Calculated properties

O-O bond scission in adsorbed O2 to give 2 O* on Rh(111) precovered by 9.9 O nm⁻², 1.01 nm² cell by harmonic transition-state theory on optB88-vdW//rev-vdW-DF2 (remark: the same calculation in rev-vdW-DF2 missed its lab check on clean surfaces' barriers; the layer rearranges into a higher form than its reference, and a lower one may exist; the search may have missed a lower arrangement of the layer; any barrier to entering the layer is left out) -> log10 of the reaction probability per collision from the gas (300 °C, if the layer doesn't block it) -5.6
silicon, substitutional Se impurity (Se_Si), net spin 1 μB at charge +1 and 0 μB at charge 0 by DD-r2SCAN (remark: such values missed their lab check) -> emission width at 0 K (electron capture at charge +1) 0.06 eV, emission width at 0 K (hole capture at charge 0) 0.06 eV
adsorbate-free W(110), Mo atom (in F5Mo; bonded to 5 F, and to 2 W of the surface) of the adsorbed product of the step MoF6 → MoF5* + F*, coverage 0.88 per nm² by PBEsol ΔSCF on r2SCAN+rVV10 geometries (remark: not checked against measurements; the product may have lower forms; about the mean of a spin-split line; less sure for a transition metal in a compound) -> core-level Mo 3d5/2 binding-energy shift (relative to Mo bonded to 6 F in gaseous MoF6, after adding the adsorbate-free surface's work function) -9.19 eV
clean (-111)-oriented slab of monoclinic HfO2, ligand transfer O* + CF4 → O-CF3* + F*, which hands F to a top Hf atom (originally bonded to 6 O), 1.31 nm² cell by transition-state theory on ωB97M-V//r2SCAN+rVV10 (remark: not checked against measurements) -> log10 of the rate of crossing the barrier in s⁻¹ (from the gas at 1 Torr, per free site, 150 °C) -20.3, log10 of the rate of crossing the barrier in s⁻¹ (from the gas at 1 Torr, per free site, 250 °C) -16.0, log10 of the rate of crossing the barrier in s⁻¹ (from the gas at 1 Torr, per free site, 350 °C) -13.0, log10 of the rate constant of crossing the barrier in s⁻¹ (from the adsorbed state, 150 °C) -14.3, log10 of the rate constant of crossing the barrier in s⁻¹ (from the adsorbed state, 250 °C) -9.2, log10 of the rate constant of crossing the barrier in s⁻¹ (from the adsorbed state, 350 °C) -5.8
the reaction SiH2F2* → SiH2F* + F* on Si-terminated C54-TiSi2(111) by harmonic transition-state theory on rev-vdW-DF2 (remark: this method missed its lab check on barriers) -> log10 of the forward rate constant in s⁻¹ (200 °C) 3.7, log10 of the forward rate constant in s⁻¹ (300 °C) 5.2, log10 of the forward rate constant in s⁻¹ (400 °C) 6.2, log10 of the backward rate constant in s⁻¹ (300 °C, per site at unit coverages) 7.2, log10 of the reaction probability per collision from the gas (300 °C) -7.4
oxygen vacancy in amorphous indium–gallium–zinc oxide (In:Ga:Zn atomic ratio 1:3:2), 168-atom sample no. 5, Fermi level at the conduction band minimum, against ½O2 by HISS (remark: a learned potential made the glass; not checked against measurements) -> formation energy at the most stable site (charge +2) 3.85 eV, formation energy at the most stable site (charge 0) 3.19 eV
clean ruthenium (0001) surface, reaction Ru(dmpd)2 → C14H21Ru* + H* (by C-H scission; Ru(dmpd)2 = bis(2,4-dimethylpentadienyl)ruthenium) at a full inhibitor layer of (dimethylamino)trimethylsilane (bound by SiMe3(NMe2) → SiC5H14N* + ½ H2; 1.9 per nm²), less one molecule per cell,, 1.57 nm² cell by optB88-vdW//r2SCAN+rVV10 (remark: not checked against measurements; the inhibitors move aside, over an unknown barrier) -> transition-state energy (relative to the separated reactants) -1.53 eV, activation barrier (from the adsorbed state) 0.10 eV, shift of the transition-state energy by the inhibitor (inhibited less uninhibited surface, each at its best site) 1.07 eV, reaction energy (from the separated reactants to the adsorbed products) -2.19 eV
adsorbate-free Mo(110), C atom (in C6H6N; bonded to N and 2 C, and to Mo of the surface) of the adsorbed product of the step aniline → NHPh* + H* (aniline dissociates at a bond to H), coverage 0.89 per nm² by PBEsol ΔSCF on r2SCAN+rVV10 geometries (remark: its lab check passed, but had no case like this; the product may have lower forms) -> core-level C 1s binding energy (from the Fermi level, calibrated to one measured line) 285.32 eV
gas-phase dissociative ionization e⁻ + CH2=C=O → CO⁺ + CH2 + 2 e⁻, parent molecule: ketene by CCSD(T)//ωB97X-D3(BJ) -> thermochemical threshold energy at 0 K 17.26 eV
α-cristobalite SiO2(101) slab with single (Q3) silanols at a coverage of 4.9 nm⁻², C atom (in C12H34HfN4; bonded to 3 H and N; C-N 1.48 Å; one of 3 alike) of reacted Hf(NEtMe)4 (turned into C12H34HfN4 (with H2 from the slab, on O)), coverage 0.61 per nm² by PBEsol ΔSCF on r2SCAN+rVV10 geometries (remark: not checked against measurements; other products may be lower) -> core-level C 1s binding-energy shift (relative to C bonded to 3 H and N in gaseous Hf(NEtMe)4) 0.60 eV
aqueous Ge-O scission with HF as the etching species (Ge(OH)3-OGe(OH)3 cluster for GeO2), 3 further explicit waters, etchant at 1 mol/L, associative path by r2SCAN-D4/SMD//B3LYP-D4 (remark: this method missed its lab check; in ωB97M-V/SMD it lies below a neighboring minimum, so is no barrier from that side) -> Gibbs energy of the second transition state relative to the separated reactants (H transfer, 25 °C) -1.2 kJ/mol
amorphous indium-zinc oxide (1:3 In:Zn), defect-free, quenched sample 4 by LAK ΔSCF on r2SCAN geometries (remark: such values missed their lab check; a learned potential made the glass) -> change in the mean binding-energy difference O 1s less In 3d (relative to crystalline In2O3) 0.01 eV, change in the mean binding-energy difference O 1s less Zn 2p (relative to crystalline ZnO) -0.53 eV
CoAl(110), Al/Co-terminated: CO* → C* + O* by r2SCAN+rVV10//rev-vdW-DF2 (remark: not checked against measurements; the slab's lower magnetic state isn't used) -> reaction energy (each species adsorbed separately) 0.34 eV
amorphous indium gallium zinc oxide with an atomic ratio of In:Ga:Zn = 2:1:3, Zn atom (bonded to 4 O at 1.89 to 2.06 Å), defect-free, quenched sample 1 by HSE06 on r2SCAN geometries (remark: such values missed their lab check; a learned potential made the glass) -> quadrupole coupling C_Q of ⁶⁷Zn 32.8 MHz
P on Te's site in free-standing monolayer 2H-WTe2 by DFT-HSE06 (remark: such sites, shapes and spins missed their lab check) -> net spin moment (charge -1) 0.0 μB, distance from the P atom to its nearest neighbour, W (charge -1) 2.44 Å, Bader charge of the P atom (charge -1) -0.71 e
vanadium trialuminide (I4/mmm), interstitial N atom (N_i), D022 structure by DFT-r2SCAN -> relaxation volume (256-site supercell) 5.8 Å³, distance from the defect atom to the nearest Al atom 1.95 Å
gas-phase oxidative addition of SiH2Cl2 to Co(CO)3 to form CoH(SiHCl2)(CO)3 by collision-limit rate theory on PW6B95-D3(BJ)//ωB97X-D3(BJ) (remark: the same calculation in ωB97M-V missed its lab check on rates; no saddle was found, and the real rate may be far lower; may be far slower at low pressure; a second search found a slower path, over a saddle; the bond is only partly broken in the product) -> log10 of an upper bound on the rate constant in cm³ molecule⁻¹ s⁻¹ (100 °C, high-pressure limit) -9.5, log10 of an upper bound on the rate constant in cm³ molecule⁻¹ s⁻¹ (200 °C, high-pressure limit) -9.6, log10 of an upper bound on the rate constant in cm³ molecule⁻¹ s⁻¹ (300 °C, high-pressure limit) -9.9, log10 of an upper bound on the rate constant in cm³ molecule⁻¹ s⁻¹ (400 °C, high-pressure limit) -10.4
clean Mo(110) vs. a-Si3N4, σ(NH2) = 4.3 nm⁻², σ(NH) = 4.3 nm⁻², initial uptake of bis(ethylbenzene)molybdenum after the inhibitor (dimethylamino)trimethylsilane (100 Pa; a layer with a one-molecule gap in each cell wherever it stays), precursor at 10 Pa by transition-state theory on rev-vdW-DF2//r2SCAN+rVV10 (no better than guessing on published processes) (remark: this method missed its lab check on sticking probabilities; first steps on ideal surfaces, not a film's selectivity; one patch of a glass that a learned potential made; the slab has a lower form; this approach missed its lab check on selectivity; uptake on Mo(110) may be too high; uptake on Si3N4 is rough) -> log10 of the uptake rate on Mo(110) over that on Si3N4 (150 °C) 19.3, log10 of the uptake rate on Mo(110) over that on Si3N4 (250 °C) 16.9, log10 of the uptake rate on Mo(110) over that on Si3N4 (350 °C) 15.3
amorphous InGaZnO4 with a low mass density of 5.53 g cm⁻³, In atom (bonded to 5 O; 3.25 Å from the defect) at interstitial H (charge -1; as H on metal; nearest metals Zn at 1.6 Å, Zn at 1.7 Å, Zn at 2.9 Å, Zn at 3.1 Å and In at 3.3 Å) by DFT-r2SCAN (remark: such values missed their lab check, which had only other elements; a learned potential made the glass; usually not the lowest form at this charge) -> quadrupole coupling C_Q of ¹¹⁵In 141 MHz, field-gradient asymmetry η 0.56
pair of neutral Ni and Hf atoms in vacuum, lowest electronic state found, relative to the separate atoms by scalar-relativistic Hartree-Fock (remark: not checked against measurements) -> interaction energy (0.7 Å apart) 699.5 eV, interaction energy (0.8 Å apart) 387.9 eV, interaction energy (0.9 Å apart) 224.0 eV
bulk solid ZnCl2 (Pna21), etch reaction ZnCl2(s) + HNMe2(g) → ZnCl(NMe2)(g) + HCl(g) by HSE06-D3(BJ)//r2SCAN+rVV10 (remark: only r2SCAN+rVV10 has a lab check's verdict) -> overall reaction energy per atom removed 2.92 eV
the reaction CHCHCHCHCH* → CHCHCHCCH* + H* on Si-terminated NbSi2(10-12) by harmonic transition-state theory on rev-vdW-DF2 (remark: this method missed its lab check on barriers) -> log10 of the forward rate constant in s⁻¹ (200 °C) 6.4, log10 of the forward rate constant in s⁻¹ (300 °C) 7.6, log10 of the forward rate constant in s⁻¹ (400 °C) 8.4, log10 of the backward rate constant in s⁻¹ (300 °C, per site at unit coverages) 3.2
one Bi atom on suspended graphene with a V2 defect whose 4 dangling-bond atoms are exchanged alternately for N and O, at the transition state for passing through by r2SCAN+rVV10 (remark: the spin state depends on the k-mesh; the highest hop lies on one face, not in the crossing) -> Hirshfeld moment of Bi 0.10 μB, net spin moment 1 μB
dissociative ionization of gaseous Fe(CO)3(OH2) by electron impact to give Fe(CO)3 + H2O⁺ + 2 e⁻ by PBE0-D3(BJ)//ωB97X-D3(BJ) (remark: not checked against measurements) -> thermochemical threshold energy at 0 K 13.16 eV
2H-WSe2 (space group P63/mmc) with V replacing 3.12% of the W atoms (5.0×10²⁰ cm⁻³), bulk layered crystal, periodic array of neutral dopants, at the undoped r2SCAN+rVV10 lattice, no spin-orbit coupling by r2SCAN on r2SCAN+rVV10 geometries (remark: not checked against measurements) -> dopant scattering potential for holes (rms matrix element times cell volume, between states 0.95 Å⁻¹ apart and 0.27 eV from the band edge) 47 eV Å³
β-gallia (C2/m), O-site C (C_O), charge 0, at a 3-fold site of O, Cs symmetry, local vibrational mode: the only one by DFT-r2SCAN (remark: its lab check passed, but had no case like this; may lie within the host's longitudinal optical band) -> harmonic wavenumber 829 cm-1
the reaction Cu(dmap)2* → Cu(dmap)* + dmap* on Al-terminated θ-CuAl2(001) precovered with 1.1 dmap per nm², 1.83 nm² cell, dmap: 1-dimethylamino-2-propoxide by optB88-vdW//rev-vdW-DF2 (remark: the same calculation in rev-vdW-DF2 missed its lab check on clean surfaces' barriers; the surface itself rearranges) -> activation barrier from the adsorbed reactant 0.20 eV, energy of the transition state relative to the gas-phase reactant -4.47 eV
palladium (Fm-3m), in shear on (111) along [11-2], other stresses relaxed by DFT-r2SCAN (remark: a lower, probably false magnetic state was set aside) -> shear modulus (at small strain) 28.4 GPa
amorphous In-Ga-Zn oxide (In:Ga:Zn = 3:1:2), O atom (bonded to 2 Ga and 1 Zn; 2.26 Å from the defect) at interstitial H (charge +1; as a hydroxyl; nearest metals Zn at 2.4 Å, In at 2.5 Å, Ga at 2.6 Å, Ga at 2.9 Å and In at 2.9 Å) by HSE06 on r2SCAN geometries (remark: such values missed their lab check; a learned potential made the glass; includes a lasting rearrangement of the glass) -> quadrupole coupling C_Q of ¹⁷O 5.44 MHz
rutile stannic oxide (P4_2/mnm), Sn-site Mg (Mg_Sn), charge -2, no free-carrier scattering, 1e20 defects/cm³ by r2SCAN + T-matrix and Boltzmann transport (remark: this method missed its lab check on dopants that give free carriers; the defect's scattering is probably a little low) -> mean phonon-defect scattering rate from the force-constant change alone (1.5 THz) 0.44 ns⁻¹, mean phonon-defect scattering rate from the force-constant change alone (2 THz) 1.6 ns⁻¹, mean phonon-defect scattering rate from the force-constant change alone (3 THz) 22 ns⁻¹, mean phonon-defect scattering rate from the force-constant change alone (4 THz) 53 ns⁻¹, mean phonon-defect scattering rate from the force-constant change alone (6 THz) 74 ns⁻¹, mean phonon-defect scattering rate from the force-constant change alone (8 THz) 75 ns⁻¹
p(2×2)-O/Ir(111) (0.25 ML, fcc hollow), C atom (in CO; bonded to O, and to Ir of the surface) of reacted COS (split into CO (on Ir) and S (on Ir)), coverage 0.98 per nm² by RPBE ΔSCF on r2SCAN+rVV10 geometries (remark: not checked against measurements; other products may be lower) -> core-level C 1s binding-energy shift (relative to C bonded to O and S in gaseous COS, after adding the adsorbate-free surface's work function) -3.64 eV
4H-silicon carbide, F–vacancy complex (F_C–V_Si), in its lowest form at each charge by DFT-HSE06 (remark: not checked against measurements) -> lowest principal value of the elastic dipole (positive if it expands the crystal) (charge -1, Fermi level at the valence band top) 4.0 eV, middle principal value of the elastic dipole (positive if it expands the crystal) (charge -1, Fermi level at the valence band top) 4.6 eV, highest principal value of the elastic dipole (positive if it expands the crystal) (charge -1, Fermi level at the valence band top) 10.4 eV